Calculated properties

We ran PBEsol on In2Ga2PSb3 (R-3m) (remark: doubtful) and found that its electronic density of states near the Fermi level (within about 0.2 eV) is 0.495 states/eV per atom.

When Ga4AlBAs6 (P3m1) (+2% biaxial strain in the (11-20) plane) is calculated with GFN1-xTB (tight binding), the V/N is 22 A^3/atom.

When La2Co2O5 (No. 55) is calculated with r2SCAN, the electronic density of states near the Fermi level (within about 0.4 eV) is 0.418 states/eV per atom, the spin polarisation in the vicinity of the Fermi level is -62.22 % and the highest spin moment of any atom is 2.192 μ_B.

When SrZn3Ga (No. 107) is calculated with r2SCAN, the formation energy from the elements is -0.3 eV/atom.

When In4NSb3 (R3m) (at 6 GPa) is calculated with HSE06, the electronic density of states near the Fermi level (within about 0.2 eV) is 0.127 states/eV per atom.

We ran PBEsol on TiGa2 (No. 65) (under uniaxial strain of -1.2% in the [010] direction) and found that its electronic density of states near the Fermi level (within about 0.2 eV) is 0.386 states/eV per atom, its E_strain is 1.409 meV atom⁻¹ and its uniaxial stress σ (positive in tension) is -2.074 GPa.

We ran LDA on alpha-titanium (No. 194) and found that its electronic density of states near the Fermi level (within about 0.2 eV) is 1.134 states/eV per atom and its ⟨vF⟩ is 2.471 10⁵ m/s.

When Ge3Cl2Br4 (No. 164) (+2.4% isotropic strain within the (0001) plane) is calculated with r²SCAN+rVV10, the reciprocal of the direction-averaged inverse hole effective mass is 1.239 m0, the E_strain is 4.700 meV atom⁻¹ and the mean in-plane stress σ∥ (positive = tensile) is 1.157 GPa.